At the r²SCAN+rVV10 level, Mo5S2Se6Te2 in P3m1 shows a calculated energy band gap of 0.00 eV.
According to M11, aluminium thiophosphate in I-4 (under biaxial strain of -3% in the (001) plane) has a calculated energy band gap of 8.24 eV.
At the r2SCAN meta-GGA level, SrIn2I4 in C2/m (at 1 GPa) shows a unit-cell edge length a of 15.10 Å, a b-axis length of 4.715 Å, a lattice constant c of 10.28 Å, a mass density of 4.786 g cm⁻³, a mean distance to the closest neighbouring atom of 3.219 Å and a minimum distance from In to its nearest neighbors of 3.178 Å.
At the HSE06 hybrid DFT level, tricopper silicide in P4/mmm (using the Ru3Si cell parameters) shows a calculated energy band gap of 0.00 eV.
At the BLYP level, NiAgIn4 in P4/mmm (at 1.5 GPa) shows a volume of 24.3 Å^3/atom.
Measurements on unstrained DyIrSi3 (I4mm) find an ordered moment of 8.7 μB (for Dy, average moment, incommensurate modulated structure, 161Dy Mossbauer). At the PBEsol+SOC level, DyIrSi3 in I4mm (uniaxially strained by -1% along [100]) shows a near-Fermi-level density of states (DOS, window half-width ≈ 0.2 eV) of 1.538 states/eV per atom, a highest spin magnetic moment among all atomic sites of 4.500 μB and a highest atom-resolved orbital moment m_L in absolute value of 2.830 μB.
According to r2SCAN meta-GGA, Hg2SnPbAs4 in I-42m has a ΔE_f of 0.02 eV per atom.
According to HSE06 hybrid DFT, Sr4SbPBr2 in I-4m2 (under 2 GPa pressure) has a volume of 32.2 Å^3/atom.
According to HSE06 hybrid DFT, Ti6N in Cmmm has a calculated energy band gap of 0.00 eV.
According to vdW-DF-cx, MgPd5 in Cmmm (under 4.5 GPa pressure) has a calculated energy band gap of 0.00 eV.
According to MACE-MPA-0 (machine-learned potential), CuInAu2Sn2 in R3m has a ΔE_f of -0.10 eV per atom.
At the GGA-PBEsol level, CdBe7S5Se3 in P3m1 (under biaxial strain of +0.5% in the (0001) plane) (remark: without LO-TO splitting) shows a highest phonon wavenumber at q = 0 (without LO–TO splitting) of 633 cm-1.
At the r2SCAN meta-GGA level, Nb2W3Mo4 in P-3m1 shows a lowest zone-centre optic mode frequency (negative when imaginary) of 118.8 cm-1.
According to r²SCAN+rVV10, NbRhCo4 in F-43m has a volume of 12.3 Å^3/atom.
According to AM05, Cs2SiCl6 in Fm-3m has a calculated energy band gap of 3.46 eV.
At the MACE-MPA-0+D3(BJ) (machine-learned potential) level, zinc tin trioxide in Amm2 shows a ΔE_f of -1.48 eV per atom.
According to HSE06 hybrid DFT, Rh4PtAl5 in P4/mmm has a calculated energy band gap of 0.00 eV.
At the DFT-LDA level, AsTeS2 in P1 shows a calculated direct gap E_g,dir of 0.463 eV.
According to HSE06 hybrid DFT, PbSnSSe in P2/m (uniaxially strained by -1% along [100]) has an energy difference ΔE with respect to the unstrained lattice of 1.051 meV/atom and an axial stress under uniaxial loading (tensile positive) of -1.341 GPa.
At the HSE06 hybrid DFT level, Pd3In in Pm-3m (under biaxial strain of +1.5% in the (111) plane) shows a lowest zone-centre optic mode frequency (negative when imaginary) of 109.1 cm-1.
According to DFT-LDA, MnFe2ZnN in P4/mmm (+1% biaxial strain in the (110) plane) has a near-Fermi-level density of states (DOS, window half-width ≈ 0.2 eV) of 1.019 states/eV per atom, a spin polarization near the Fermi level of -19.93 % and a highest spin magnetic moment among all atomic sites of 2.450 μB.
At the HISS level, MgRuAl in Pmmm shows a net magnetization of 0.15 μB per atom.
At the r²SCAN+SOC level, Cs2RbTlPd2S4 in Cm (+1.12% shear strain between [001] and [010]) shows a calculated energy band gap of 1.34 eV.
According to GGA-PBEsol, YTlGeCl6 in P312 (remark: without LO-TO splitting) has a highest phonon wavenumber at q = 0 (without LO–TO splitting) of 254 cm-1.
At the optB88-vdW level, Ti2GaN in R3m (remark: doubtful: it includes the strain energy of another functional's geometry) shows an energy per atom referenced to the P63/mmc structure of 29.91 meV/atom.
At the r²SCAN+rVV10 level, Ti2PdAg in Fm-3m shows a ΔE_f of -0.16 eV per atom.
According to r²SCAN+D3(BJ), HfMo3N4 in I4/mmm has a ΔE_f of -0.63 eV per atom.
At the GGA-PBEsol level, Mg2CdZnSe2S2 in Cm shows an effective mass of electrons of 0.17 m₀.
At the HSE06 hybrid DFT level, V4Ni in C2/m shows a ΔE_f of -0.05 eV per atom.
According to AM05, Sc2TiN3 in Immm (using the Sc2ZrN3 cell parameters) has a near-Fermi-level density of states (DOS, window half-width ≈ 0.2 eV) of 0.280 states/eV per atom.
According to GGA-PBEsol, BaPt2Ga2 in I4/mmm (using the BaAu2Ga2 cell parameters) has a near-Fermi-level density of states (DOS, window half-width ≈ 0.2 eV) of 0.566 states/eV per atom, a ħω_p (directional average) of 5.110 eV, a basal-plane Drude plasma energy ħω_p of 5.782 eV, a free-carrier plasma energy in the c direction of 3.385 eV, a product of resistivity and electron mean free path, averaged over directions of 12.67 10⁻¹⁶ Ω m² and an in-plane ρ_0 × λ (⊥ c) of 9.967 10⁻¹⁶ Ω m².
According to PET-MAD-S 1.6 (machine-learned potential), Ni4SeO3 in I-42m has a volume of 11.6 Å^3/atom.